Computed values

Task: estimate the MACE-MPA-0 (machine-learned potential) result for monoclinic Fe2Co3Ga (space group C2/m).
Answer: shear modulus (VRH average) 69.54 GPa, E_VRH 185.3 GPa, highest zone-center phonon frequency of the computed cell 267.9 1/cm, ν_VRH 0.333, longitudinal wave velocity of the polycrystalline aggregate 5.753 km s⁻¹ and speed of sound (shear waves, polycrystal) 2.880 km s⁻¹

Task: estimate the PET-OMat-S (machine-learned potential) result for SnSi3 (space group Cm).
Answer: shear modulus (VRH average) 33.61 GPa, E_VRH 84.22 GPa, ΔE_mix vs. Cmcm Si and Cmcm Sn 102.7 meV atom⁻¹, ν_VRH 0.253, estimated Vickers hardness (empirical correlation) 5.075 GPa and longitudinal wave velocity of the polycrystalline aggregate 5.601 km s⁻¹

Task: estimate the PET-OMat-S (machine-learned potential) result for Ru4Ag2Cu5Ni (space group Cm).
Answer: shear modulus (VRH average) 30.05 GPa, E_VRH 85.09 GPa, highest zone-center phonon frequency of the computed cell 298.2 1/cm, E_mix (ref. Ru2AgCu3 and Ru2AgNi3, both Amm2) 4.652 meV atom⁻¹, ν_VRH 0.416 and longitudinal wave velocity of the polycrystalline aggregate 4.545 km s⁻¹

Task: estimate the MACE-MPA-0 (machine-learned potential) result for triclinic MgAgPdAl2 (space group P-1).
Answer: shear modulus (VRH average) 24.41 GPa, E_VRH 66.02 GPa, highest zone-center phonon frequency of the computed cell 341.2 1/cm, ν_VRH 0.352, longitudinal wave velocity of the polycrystalline aggregate 4.343 km s⁻¹ and speed of sound (shear waves, polycrystal) 2.074 km s⁻¹

Task: estimate the PET-OMat-S (machine-learned potential) result for tetragonal Ta3In (space group P4/mmm).
Answer: shear modulus (VRH average) 54.53 GPa, E_VRH 145.9 GPa, elastic stiffness coefficient c11 193.0 GPa, elastic stiffness coefficient c12 129.1 GPa, elastic stiffness coefficient c13 133.8 GPa and elastic stiffness coefficient c33 170.8 GPa

Task: estimate the PET-OMat-S (machine-learned potential) result for rhombohedral La2CSe (space group R-3m).
Answer: shear modulus (VRH average) 43.43 GPa, E_VRH 109.4 GPa, ν_VRH 0.260, longitudinal wave velocity of the polycrystalline aggregate 4.650 km s⁻¹, speed of sound (shear waves, polycrystal) 2.650 km s⁻¹ and elastic Debye temperature θ_D 300.9 K

Task: estimate the PBEsol result for monoclinic LaY2In3Se6 (space group C2/m).
Answer: shear modulus (VRH average) 22.92 GPa, E_VRH 57.93 GPa, E_mix (ref. YInSe2 and LaInSe2, both R-3m) 3.605 meV atom⁻¹, ν_VRH 0.264, longitudinal wave velocity of the polycrystalline aggregate 3.579 km s⁻¹ and speed of sound (shear waves, polycrystal) 2.028 km s⁻¹

Q: What does SevenNet-l3i5 (machine-learned potential) give for trigonal Mg6Sn2O (space group P-3m1)?
A: The shear modulus (VRH average) is 17.21 GPa, the E_VRH is 47.46 GPa, the elastic stiffness coefficient c11 is 87.95 GPa, the elastic stiffness coefficient c12 is 52.49 GPa, the elastic stiffness coefficient c13 is 55.59 GPa and the elastic stiffness coefficient c33 is 82.74 GPa.

Q: What does SevenNet-l3i5 (machine-learned potential) give for monoclinic ordered Zn0.375Cd0.625S (space group Pm)?
A: The shear modulus (VRH average) is 18.68 GPa, the E_VRH is 50.71 GPa, the highest zone-center phonon frequency of the computed cell is 297.7 1/cm, the E_mix (ref. CdS and ZnS, both R3m) is 13.70 meV atom⁻¹, the ν_VRH is 0.357 and the longitudinal wave velocity of the polycrystalline aggregate is 4.359 km s⁻¹.

Q: What does EAM (force field) give for monoclinic Au5Cu2 (space group C2/c)?
A: The shear modulus (VRH average) is 27.04 GPa, the E_VRH is 77.64 GPa, the ν_VRH is 0.435, the longitudinal wave velocity of the polycrystalline aggregate is 3.673 km s⁻¹, the speed of sound (shear waves, polycrystal) is 1.242 km s⁻¹ and the elastic Debye temperature θ_D is 170.3 K.

Task: estimate the PET-OMAD-S+D3(BJ) (machine-learned potential) result for monoclinic Cu2ZnSiS3Te (space group Cm).
Answer: shear modulus (VRH average) 31.31 GPa, E_VRH 83.43 GPa, ν_VRH 0.332, longitudinal wave velocity of the polycrystalline aggregate 5.025 km s⁻¹, speed of sound (shear waves, polycrystal) 2.520 km s⁻¹ and elastic Debye temperature θ_D 317.0 K

Q: What does PET-MAD-S 1.6+D3(BJ) (machine-learned potential) give for LaGaTeSe (space group Pm)?
A: The shear modulus (VRH average) is 27.62 GPa, the E_VRH is 70.51 GPa, the ν_VRH is 0.277, the longitudinal wave velocity of the polycrystalline aggregate is 3.772 km s⁻¹, the speed of sound (shear waves, polycrystal) is 2.096 km s⁻¹ and the elastic Debye temperature θ_D is 230.5 K.

Q: What does LDA give for rhombohedral CdBiO3 (space group R3)?
A: The shear modulus (VRH average) is 36.51 GPa, the E_VRH is 99.19 GPa, the elastic stiffness coefficient c11 is 211.3 GPa, the elastic stiffness coefficient c12 is 128.6 GPa, the elastic stiffness coefficient c13 is 81.34 GPa and the elastic stiffness coefficient c33 is 121.0 GPa.

Q: What does PET-OMat-S (machine-learned potential) give for orthorhombic Sc8BiSbTe6 (space group Fmm2)?
A: The shear modulus (VRH average) is 33.33 GPa, the E_VRH is 84.88 GPa, the highest zone-center phonon frequency of the computed cell is 232.3 1/cm, the E_mix (ref. Sc4SbTe3 and Sc4BiTe3, both Pmm2) is -0.398 meV atom⁻¹, the ν_VRH is 0.273 and the longitudinal wave velocity of the polycrystalline aggregate is 4.311 km s⁻¹.

Q: What does PET-OMat-S (machine-learned potential) give for tetragonal Ba2Ni3PdP8 (space group P-4m2) (remark: doubtful: the cell is unstable against strain in DFT)?
A: The shear modulus (VRH average) is 39.21 GPa, the E_VRH is 103.7 GPa, the ν_VRH is 0.322, the longitudinal wave velocity of the polycrystalline aggregate is 5.364 km s⁻¹, the speed of sound (shear waves, polycrystal) is 2.750 km s⁻¹ and the elastic Debye temperature θ_D is 347.3 K.

Task: estimate the EAM (force field) result for tetragonal Ta5W4Cu (space group P4/mmm).
Answer: shear modulus (VRH average) 89.78 GPa, E_VRH 235.1 GPa, elastic stiffness coefficient c11 305.3 GPa, elastic stiffness coefficient c12 164.7 GPa, elastic stiffness coefficient c13 158.6 GPa and elastic stiffness coefficient c33 279.7 GPa

Task: estimate the HSE06 result for InGaAl4N2P4 (space group Cm).
Answer: shear modulus (VRH average) 59.07 GPa, E_VRH 149.9 GPa, E_mix (ref. InAl2NP2 and GaAl2NP2, both Imm2) 0.667 meV atom⁻¹, ν_VRH 0.269, estimated Vickers hardness (empirical correlation) 8.919 GPa and longitudinal wave velocity of the polycrystalline aggregate 7.280 km s⁻¹

Task: estimate the PET-OMat-S (machine-learned potential) result for MgSc5Zn4 (space group P4/mmm).
Answer: shear modulus (VRH average) 35.30 GPa, E_VRH 89.67 GPa, elastic stiffness coefficient c11 94.04 GPa, elastic stiffness coefficient c12 52.35 GPa, elastic stiffness coefficient c13 54.31 GPa and elastic stiffness coefficient c33 77.42 GPa

Q: What does PET-OMAD-S (machine-learned potential) give for Cd4SeTeS2 (space group Amm2)?
A: The shear modulus (VRH average) is 15.06 GPa, the E_VRH is 41.21 GPa, the highest zone-center phonon frequency of the computed cell is 261.1 1/cm, the E_mix (ref. Cd4SeTe3 and Cd4SeS3, both Amm2) is 19.59 meV atom⁻¹, the ν_VRH is 0.368 and the longitudinal wave velocity of the polycrystalline aggregate is 3.663 km s⁻¹.

Task: estimate the MACE-MPA-0 (machine-learned potential) result for tetragonal Ti8Ir2AgAu (space group I4/mmm).
Answer: shear modulus (VRH average) 65.32 GPa, E_VRH 172.2 GPa, highest zone-center phonon frequency of the computed cell 321.8 1/cm, E_mix (ref. Ti4IrAu and Ti4IrAg, both P4/mmm) -6.306 meV atom⁻¹, ν_VRH 0.318 and longitudinal wave velocity of the polycrystalline aggregate 5.177 km s⁻¹

Q: What does rVV10 give for Mg2NiBr6 (space group C2/m)?
A: The shear modulus (VRH average) is 12.16 GPa, the E_VRH is 31.25 GPa, the maximum spin magnetic moment on a single atom is 1.421 μB and the ν_VRH is 0.285.

Q: What does PET-OMat-S (machine-learned potential) give for tetragonal MnCo4 (space group I4/m)?
A: The shear modulus (VRH average) is 90.82 GPa, the E_VRH is 206.1 GPa, the elastic stiffness coefficient c11 is 188.0 GPa, the elastic stiffness coefficient c12 is 21.24 GPa, the elastic stiffness coefficient c13 is 66.62 GPa and the elastic stiffness coefficient c33 is 161.6 GPa.

Task: estimate the MACE-MPA-0 (machine-learned potential) result for Rb2KAg3C6 (space group C2/m).
Answer: shear modulus (VRH average) 16.17 GPa, E_VRH 41.91 GPa, highest zone-center phonon frequency of the computed cell 1919 1/cm, E_mix (ref. KAgC2 and RbAgC2, both P4/mmm) 1.739 meV atom⁻¹, ν_VRH 0.296 and longitudinal wave velocity of the polycrystalline aggregate 4.194 km s⁻¹

Task: estimate the r²SCAN+rVV10 result for rhombohedral CoRh3Te4Br4 (space group R3m).
Answer: shear modulus (VRH average) 17.56 GPa, E_VRH 44.96 GPa, elastic stiffness coefficient c11 101.2 GPa, elastic stiffness coefficient c12 37.49 GPa, elastic stiffness coefficient c13 13.55 GPa and elastic stiffness coefficient c33 32.55 GPa

Q: What does rigid-ion Morse (force field) give for orthorhombic Fe2GeO5 (space group Cmcm)?
A: The shear modulus (VRH average) is 90.45 GPa, the E_VRH is 236.2 GPa, the ν_VRH is 0.306, the longitudinal wave velocity of the polycrystalline aggregate is 7.896 km s⁻¹, the speed of sound (shear waves, polycrystal) is 4.177 km s⁻¹ and the elastic Debye temperature θ_D is 633.1 K.

Q: What does PET-OMat-S (machine-learned potential) give for orthorhombic Ag3PTe4 (space group Pmn2_1)?
A: The shear modulus (VRH average) is 10.72 GPa, the E_VRH is 29.37 GPa, the highest zone-center phonon frequency of the computed cell is 289.8 1/cm, the ν_VRH is 0.369, the longitudinal wave velocity of the polycrystalline aggregate is 2.997 km s⁻¹ and the speed of sound (shear waves, polycrystal) is 1.365 km s⁻¹.

Task: estimate the r²SCAN result for In6As5P (space group P31m).
Answer: shear modulus (VRH average) 29.48 GPa, E_VRH 75.85 GPa, E_mix (ref. InP and InAs, both P63mc) 1.651 meV atom⁻¹, ν_VRH 0.286, estimated Vickers hardness (empirical correlation) 4.452 GPa and longitudinal wave velocity of the polycrystalline aggregate 4.267 km s⁻¹

Q: What does PET-OMat-S (machine-learned potential) give for Sc4AlAs3Se3 (space group Pmm2)?
A: The shear modulus (VRH average) is 7.72 GPa, the E_VRH is 21.32 GPa, the highest zone-center phonon frequency of the computed cell is 320.1 1/cm, the E_mix (ref. Al5As3Se3 and Sc5As3Se3, both Pmm2) is 1.496 meV atom⁻¹, the ν_VRH is 0.381 and the longitudinal wave velocity of the polycrystalline aggregate is 3.398 km s⁻¹.

Q: What does PET-MAD-S 1.6 (machine-learned potential) give for tetragonal La2Pd3AgP4 (space group P-4m2)?
A: The shear modulus (VRH average) is 31.20 GPa, the E_VRH is 85.30 GPa, the elastic stiffness coefficient c11 is 155.0 GPa, the elastic stiffness coefficient c12 is 84.38 GPa, the elastic stiffness coefficient c13 is 84.11 GPa and the elastic stiffness coefficient c33 is 146.5 GPa.

Q: What does rVV10 give for trigonal ordered WS0.5Te1.5 (space group P-3m1)?
A: The shear modulus (VRH average) is 29.75 GPa, the E_VRH is 72.96 GPa, the elastic stiffness coefficient c11 is 142.6 GPa, the elastic stiffness coefficient c12 is 28.54 GPa and the elastic stiffness coefficient c13 is 13.78 GPa.

Q: What does PET-MAD-S 1.6 (machine-learned potential) give for orthorhombic Mg3Y3Hg3TlIn2 (space group Imm2)?
A: The shear modulus (VRH average) is 14.19 GPa, the E_VRH is 39.20 GPa, the highest zone-center phonon frequency of the computed cell is 196.1 1/cm, the E_mix (ref. MgYHgTl and MgYHgIn, both F-43m) is -0.876 meV atom⁻¹, the ν_VRH is 0.382 and the longitudinal wave velocity of the polycrystalline aggregate is 3.035 km s⁻¹.

Q: What does MACE-MPA-0 (machine-learned potential) give for monoclinic La2Pd4Pt2Ga (space group C2/m)?
A: The shear modulus (VRH average) is 34.55 GPa, the E_VRH is 93.85 GPa, the highest zone-center phonon frequency of the computed cell is 240.3 1/cm, the E_mix (ref. La2Pt6Ga and La2Pd6Ga, both C2/m) is -9.145 meV atom⁻¹, the ν_VRH is 0.358 and the longitudinal wave velocity of the polycrystalline aggregate is 3.775 km s⁻¹.